Computed values

compound	space group	functional	E_form [eV/atom]
Nb7Mo	I4/mmm	HSE06 hybrid DFT	-0.03
sodium iridium bromide (Na2IrBr5)	P4/mmm	DFT (PBEsol)	-0.87